Q: What does HSE06 give for Sr8Ca8Y7Ru8O48B [P1]?
A: The calculated band gap is 2.36 eV.